{"compound": "orthorhombic AsNbPTa", "space_group": "Imm2, No. 44", "method": "PBE", "electronic DOS in a window of about ±0.2 eV centered on the Fermi energy [states/eV per atom]": 0.167, "average Fermi velocity [10⁵ m/s]": 3.541}
{"compound": "FeNi2Zn", "space_group": "Pmmm", "system": "(110) surface, 6.1 Å film", "method": "PBE", "electronic DOS in a window of about ±0.2 eV centered on the Fermi energy [states/eV per atom]": 0.717, "DOS spin polarization near EF [%]": -46.48, "maximum local spin moment [Bohr magnetons]": 2.871}
{"compound": "tetragonal Ga3NSb2", "space_group": "I-4m2, No. 119", "method": "r2SCAN", "electronic DOS in a window of about ±0.2 eV centered on the Fermi energy [states/eV per atom]": 0.226}
{"compound": "FeB-type NiY (010)", "system": "film thickness 10.3 Å", "method": "PBEsol", "electronic DOS in a window of about ±0.2 eV centered on the Fermi energy [states/eV per atom]": 0.722}
{"compound": "1T-platinum diselenide", "system": "isolated sheet, 3-layer", "method": "LDA", "remark": "doubtful", "electronic DOS in a window of about ±0.2 eV centered on the Fermi energy [states/eV per atom]": 0.195}
{"compound": "2H-elemental silver (0001)", "system": "film thickness 4.7 Å", "method": "WC+SOC", "electronic DOS in a window of about ±0.2 eV centered on the Fermi energy [states/eV per atom]": 0.303}
{"compound": "CrB", "space_group": "Cmcm", "system": "(001) surface, 7.2 Å film", "method": "PBEsol", "remark": "doubtful", "electronic DOS in a window of about ±0.2 eV centered on the Fermi energy [states/eV per atom]": 0.988}
{"compound": "tetragonal sodium iron arsenide (100)", "space_group": "P4/nmm, No. 129", "system": "film thickness 9.8 Å", "method": "PBE", "remark": "doubtful", "electronic DOS in a window of about ±0.2 eV centered on the Fermi energy [states/eV per atom]": 0.966}